BaZrN2 (space group P4/nmm), (001) surface; r²SCAN; surface energy: 0.60 J/m²
YMo4N5 (space group P2/c); r²SCAN; formation energy per atom: -0.81 eV per atom
CsK$_{2}$As (space group #225); diffusion Monte Carlo on cohesion (with LDA's fixed nodes, against r2SCAN); cohesive energy correction ΔE$_{coh}$ from diffusion quantum Monte Carlo: 0.08 eV per atom
SrMg$_{2}$O$_{3}$ (space group #59); r2SCAN+rVV10; formation energy per atom: -2.96 eV per atom
Ti7Mn8In (space group Pm-3m); r²SCAN; magnetic moment per atom: 0.80 Bohr magnetons per atom
LaHfFe$_{2}$ (space group #25); r²SCAN; volume: 20.6 Å³ per atom
Sn$_{2}$PO$_{4}$ (space group #147); r2SCAN+rVV10; formation energy per atom: -1.74 eV per atom
Hg$_{2}$S$_{2}$O$_{7}$ (space group #5); r²SCAN; calculated smallest direct gap: 3.95 eV
YScF$_{6}$ (space group #225); AFQMC on cohesion (against r2SCAN); AFQMC correction to the cohesive energy: 0.02 eV per atom
Fe$_{4}$Co$_{4}$C (space group #139); r²SCAN; magnetic moment per atom: 2.08 Bohr magnetons per atom
Mg6ZnFe17O31N (space group P1); r²SCAN; formation energy per atom: -1.92 eV per atom
CaCuMgVSe$_{4}$ (space group #1); r²SCAN; volume: 21.3 Å³ per atom
ZnMo3N6 (space group R3m); r²SCAN; volume: 9.6 Å³ per atom
Ca$_{5}$Nb$_{3}$O$_{12}$ (space group #14); r²SCAN; theoretical density: 4.43 g/cm^3; energy relative to competing phases: 39 meV per atom; cohesive energy: 6.36 eV per atom
MgZnScAlS$_{5}$(01-11) (space group #156); r2SCAN+rVV10; surface energy: 0.73 J/m²
clinoenstatite-type magnesium metagermanate; a fit to the RPA's screening (on r2SCAN's bands); inverse range of the dielectric screening: 1.42 Å⁻¹
HfSnWSe$_{6}$ (space group #1); r2SCAN+rVV10; volume: 24.8 Å³ per atom
Na$_{5}$V$_{3}$F$_{14}$ (space group #128); r2SCAN+U; theoretical density: 3.23 g/cm^3; energy relative to competing phases: 10 meV per atom
SrSc$_{2}$SiO$_{6}$ (space group #2); r²SCAN; formation energy per atom: -3.52 eV per atom
Rh$_{5}$(BF$_{4}$)F$_{14}$ (space group #2); r²SCAN; theoretical density: 5.15 g/cm^3; cohesive energy: 4.05 eV per atom
CaMgFeTe$_{3}$ (space group #11); r²SCAN (remark: the magnetic order is undecided); maximum magnetic moment on an individual atom: 2.88 μB; saturation magnetisation μ_0M_s: 0.18 T; abs(P(E$_{F}$)): 19 %; energy by which FM order is favored over the best competing order: 0.0 meV per magnetic atom
CuTi$_{2}$MoO$_{6}$ (space group #14); r2SCAN+U; formation energy per atom: -2.50 eV per atom
SbO$_{2}$F (space group #15); r²SCAN; B$_{0}$: 68 GPa
Tl$_{2}$BeSnTe$_{4}$(321) (space group #121); r2SCAN+rVV10; surface energy: 0.38 J/m²